Simulation summary

formula; symmetry; case; method; remark; result
IrCu2; P-3m1; -; OFR2; -; DOS near E_F (about ±0.4 eV) 0.681 states/eV per atom
intermetallic Ta₂NiRh₃; C2; -; GGA-PBEsol; -; DOS near E_F (about ±0.4 eV) 1.007 states/eV per atom
uranium copper arsenide UCuAs₂; P4/nmm; Ni substitutional on Cu (Ni_Cu), 1 out of 8; r²SCAN; -; "DOS near E_F (about ±0.4 eV) 0.684 states/eV per atom; degree of spin polarisation around E_F 73.53 %; total magnetization of the cell 18.41 μB; largest local spin magnetic moment μ_spin 2.243 μB"
Hf3NbC4; Cmmm; O substituting for C (next to 4 Hf and 2 Nb), 1 in 16; HSE12s; -; DOS near E_F (about ±0.4 eV) 0.193 states/eV per atom
Mo₂WGe₃Si₃; Cm; neutral vacancy on the Mo sublattice (V_Mo) (next to 6 Ge and 4 Si), supercell of 27 atoms; r2SCAN+D3(BJ)-ATM; -; DOS near E_F (about ±0.4 eV) 0.159 states/eV per atom
intermetallic Mn₂CoIn; F-43m; -; r2SCAN+rVV10; doubtful; "DOS near E_F (about ±0.4 eV) 0.438 states/eV per atom; degree of spin polarisation around E_F 20.61 %; largest local spin magnetic moment μ_spin 3.842 μB"
Si₃CGe₂; Imm2; neutral C self-interstitial (Cᵢ), supercell of 30 atoms; LDA; -; DOS near E_F (about ±0.4 eV) 0.113 states/eV per atom
Ga₂MnSbO₈; Cmmm; neutral vacancy on the O sublattice (V_O) (next to 1 Ga, 1 Mn and 1 Sb), supercell of 24 atoms; BEEF-vdW; -; "DOS near E_F (about ±0.4 eV) 0.051 states/eV per atom; degree of spin polarisation around E_F 74.90 %; total magnetization of the cell 6 μB; largest local spin magnetic moment μ_spin 2.719 μB"